Simulation summary

| compound | space group | functional | result |
|---|---|---|---|
| SiSeBr2 | No. 12 | rVV10 | density 4.101 g cm⁻³; ⟨d_NN⟩ 2.377 Å; unit cell dimension a 14.89 Å; lattice parameter b 3.350 Å; unit-cell parameter c 9.645 Å; ∠(a, c) of the conventional cell 116.1 deg |
| WSTe | No. 160 | r²SCAN+D3(BJ) | density 8.969 g cm⁻³; ⟨d_NN⟩ 2.522 Å; unit cell dimension a 3.346 Å; unit-cell parameter c 19.68 Å; avg. NN distance at the W site (6 neighbors) 2.569 Å |
| PbSrHf2O6 | P4mm | GGA-PBE | density 8.561 g cm⁻³; ⟨d_NN⟩ 2.172 Å; unit cell dimension a 4.148 Å; unit-cell parameter c 8.430 Å; avg. NN distance at the Hf site (6 neighbors) 2.092 Å |
| VWS3Se | No. 156 | PBE+D3(BJ) | density 6.434 g cm⁻³; ⟨d_NN⟩ 2.393 Å; unit cell dimension a 3.177 Å; unit-cell parameter c 12.10 Å; avg. NN distance at the V site (6 neighbors) 2.401 Å |